Computed values

| compound | system | theory | remark | lower limit of the ALD temperature window (scanned from 50 to 400 °C) [°C] |
|---|---|---|---|---|
| thermal ALD of Ru on Ru(0001) from Ru(Me-amd)2(CO)2, then O2, then CH3OH | doses: 10 Pa for 2 s then 100 Pa for 10 s then 100 Pa for 10 s, with 5 s purges, Me-amd: N,N'-dimethylacetamidinate | a mean-field microkinetic model on r²SCAN+rVV10//rev-vdW-DF2 (worse than guessing on published processes) | this model missed its lab check; the model has no sink for the precursor's carbon, so any that stays limits growth | 225 |
| thermal ALD of Rh on Rh(111) from Rh(acac)3, then NH3, then H2 | doses: 10 Pa for 2 s then 100 Pa for 10 s then 100 Pa for 10 s, with 5 s purges, acac: acetylacetonate | a mean-field microkinetic model on optB88-vdW//rev-vdW-DF2 (worse than guessing on published processes) | this model missed its lab check; the model has no sink for the precursor's carbon, so any that stays limits growth | 175 |